Simulation summary

With DFT-r2SCAN, we obtain for Hg on C's site in C (Fd-3m) (net spin 1 μB at charge -1 and 0 μB at charge -2) (remark: such energies were too low in their lab check) a vertical luminescence energy for conduction-band electron capture, initial defect charge -1 of 0.92 eV, a vertical excitation energy from the defect level to the CBM, initial charge state -2 of 1.13 eV, an E$_{em}$ for hole capture at q = -2 (vertical, if radiative) of 3.23 eV and a vertical valence-band-to-defect transition energy, initial charge -1 of 3.44 eV.
With r2SCAN ΔSCF on r2SCAN+rVV10 geometries, we obtain for a C atom (bonded to 2 F and C, and to Ir of the surface) of intact adsorbed hexafluorobutadiene on Ir(111), with a quarter layer of O in fcc hollows (2×2) (coverage 0.98 per nm²) (remark: its lab check passed, but had no case like this; at best metastable, as a reacted form is lower; a bond of the surface opens) a C 1s core-level binding energy (CLBE, Fermi-level reference, aligned to one measured peak) of 287.62 eV.